DFT results

In3GaAl4Sb3As5 [Pm]
functional: r2SCAN meta-GGA
directionally averaged hole effective mass (harmonic mean): 0.141 m₀
ΔE_mix vs. Pm In3GaAl4Sb8 and Pm In3GaAl4As8: 22.31 meV/atom

strontium metaantimonate (SrSb2O6) [C2/m, no. 12]
functional: vdW-DF2
remark: doubtful
directionally averaged hole effective mass (harmonic mean): 3.550 m₀

Ag3 K2 Li1 O8 V2 [P-4, no. 81]
functional: DFT (PBEsol)
directionally averaged hole effective mass (harmonic mean): 1.625 m₀

Cs1 Sb1 Sn1 [P6_3mc, no. 186]
functional: DFT (PBEsol)
directionally averaged hole effective mass (harmonic mean): 0.198 m₀
GH: 12.86 GPa
E_VRH: 32.51 GPa
C11: 39.29 GPa
C12: 17.38 GPa